Computed values

When K₄I₂O₉ in P6₃/mmc, #194 is calculated with DFT-r2SCAN, the theoretical smallest direct gap including spin–orbit coupling (SOC) is 2.84 eV.